Computed values

## gas-phase dissociation PH(OMe) → P(OMe) + H
CCSD(T)//ωB97X-D3(BJ) results
remark: not checked against measurements
bond dissociation energy D_0: 3.11 eV

## amorphous InGaZnO₄ (a-InGaZnO₄), O atom (bonded to 2 Ga and 2 Zn; 2.43 Å from the defect) at interstitial H (charge -1; as H on metal; nearest metals Zn at 1.7 Å, Ga at 1.8 Å, Zn at 2.7 Å, Ga at 2.9 Å and Zn at 3.0 Å)
HSE06 on r2SCAN geometries results
remark: such values missed their lab check; a learned potential made the glass; usually not the lowest form at this charge
C_Q(¹⁷O): -3.79 MHz

## HfO₂ in the orthorhombic Pbcn structure with 6.25% Sc on the cation sublattice and 1.56% charge-compensating vacancies on the O sublattice, epitaxial constraint: polar phase (001), biaxial strain -3%, orientation of lowest energy for this phase, 1 SQS, Hf₃₀Sc₂O₆₃
r2SCAN+rVV10 results
mean Bader charge on Sc atoms: 2.11 e
mean Bader charge on Hf atoms: 2.73 e
mean Bader charge on O atoms: -1.36 e

## elementary step SiO* → O* + Si* on the Si-terminated TaSi₂(101̄2) slab
rev-vdW-DF2 results
remark: not checked against measurements; the surface itself rearranges
ΔE_rxn (species adsorbed separately): -0.45 eV

## surface reaction HCOOH(ads) + Cl(ads) → HCOO(ads) + HCl(ads) on Ru(0001)
harmonic transition-state theory on RPBE//rev-vdW-DF2 results
log10 of the forward reaction rate per site in s⁻¹ at unit coverages and 200 °C: 1.6
log10 of the forward reaction rate per site in s⁻¹ at unit coverages and 300 °C: 3.5
log10 of the forward reaction rate per site in s⁻¹ at unit coverages and 400 °C: 4.8
log10 kb (s⁻¹ per site, unit coverages) at 300 °C: 10.0

## gas-phase reaction SeH(OMe) → SeH2 + HCHO
transition-state theory on ωB97M(2)//ωB97M-V results
remark: not checked against measurements
lg(k∞/s⁻¹) at T = 200 °C: -17.2
lg(k∞/s⁻¹) at T = 300 °C: -11.9
lg(k∞/s⁻¹) at T = 400 °C: -8.3

## isolated system of one neutral potassium atom and one neutral rhenium atom, zero of energy at infinitely separated atoms, lowest electronic state obtained
scalar-relativistic ωB97M-V results
remark: not checked against measurements
interaction energy ΔE_int at 0.3 Å: 8181.4 eV
interaction energy ΔE_int at 0.35 Å: 5469.9 eV
interaction energy ΔE_int at 0.4 Å: 3767.1 eV
interaction energy ΔE_int at 0.45 Å: 2643.7 eV
interaction energy ΔE_int at 0.5 Å: 1899.2 eV
interaction energy ΔE_int at 0.6 Å: 1050.9 eV

## reaction HBr + Al(OH)₂(OAl(OH)₂(H₂O))(H₂O) → AlBr(OH)₂(H₂O) + Al(OH)₃(H₂O) in water, undissociated solutes at 1 mol L⁻¹ in pure water, no explicit solvent molecules
ωB97M-V/C-PCM//B3LYP-D4 results
remark: checked against only a few measurements
free-energy change ΔG from reactants to products at 25 °C: 13.3 kJ mol⁻¹

## a-ZrO₂-coated a-Al₂O₃, O atom (bonded to 3 Al at 1.85 to 1.99 Å; 3.4 Å from the defect's centre; 1.6 Å into the amorphous Al2O3 from the interface) at interstitial H (charge +1; 2.2 Å into the amorphous Al2O3 from the interface) in a stack
r2SCAN ΔSCF on HSE06 geometries results
remark: atoms' shifts narrowly missed their lab check; one small model of the interface; includes a wider rearrangement of the stack
ΔBE (O 1s, same atom, with defect minus without): 0.07 eV

## AuPb2 (I4/mcm)
r2SCAN results
lattice parameter a: 7.405 Å
lattice parameter c: 5.740 Å
lab value: a = 7.325, c = 5.655 Å (CuAl2 type)

## the reaction SiHF2* → SiF2* + H* on Ir(111)
harmonic transition-state theory on RPBE//rev-vdW-DF2 results
remark: the saddle is mainly another motion than the bond's breaking
log10(kf/s⁻¹) at 200 °C: 11.6
log10(kf/s⁻¹) at 300 °C: 11.7
log10(kf/s⁻¹) at 400 °C: 11.8
log10 kb (s⁻¹ per site, unit coverages) at 300 °C: 3.6

## gas-phase ion-pair formation e⁻ + SnMe3F → SnMe3⁺ + F⁻ + e⁻
ωB97M-V//ωB97X-D3(BJ) results
remark: not checked against measurements
thermodynamic energy threshold E_thr at 0 K: 8.30 eV